DFT results

According to HSE06 (partly with r2SCAN force constants) + T-matrix, In on Al's site in zinc-blende AlAs (F-43m) (neutral) (remark: not checked against measurements) has a first (lowest) phonon-scattering resonance frequency, from phase shifts, whether sharp or broad of 2.1 THz.
According to r2SCAN, a Ga atom (neighbours O at 1.84, 1.87, 1.92, 1.97 and 2.06 Å; nearest metal Ga at 2.76 Å; 4.27 Å from the defect) at interstitial H (charge 0; as unbonded H; nearest metals Zn at 2.4 Å, Ga at 2.6 Å, Ga at 2.7 Å, Ga at 2.7 Å and Ga at 2.8 Å) in amorphous Ga-Zn mixed oxide with a molar Ga-to-Zn ratio of 5:1 (remark: a learned potential made the glass; this method's Ga and In couplings were 30 to 70% too small in two measured radicals; the isotropic part lacks core polarization; this form is never the stable one in HSE06) has an A_iso(⁶⁹Ga) of 27.7 MHz, a principal ⁶⁹Ga hyperfine coupling constant of smallest magnitude of 25.8 MHz, a principal value of A(⁶⁹Ga) with the second-largest magnitude of 25.8 MHz and a gallium-69 principal hyperfine parameter A of largest magnitude of 31.5 MHz.
According to B3LYP-D4/C-PCM with no outer waters, the aqueous species Rh(C2H4NO2)(H2O)4²⁺ (octahedral, singlet, ligand bound by 1 amine N and 1 carboxyl O; ligand, in any protonation state: glycinate) has an O-H bond distance (most positive H) of 0.975 Å, a vibrational ZPE of 460.1 kJ mol⁻¹ and a coordination number of Rh of 6.
According to ωB97M(2) with measured sublimation enthalpies, Mo(C6H6)2 (g) + 8 O3 (g) = Mo (s) + 12 CO2 (g) + 6 H2 (g) (remark: the same calculation in ωB97M-V missed its lab check) has a 298 K reaction enthalpy of -65.91 eV.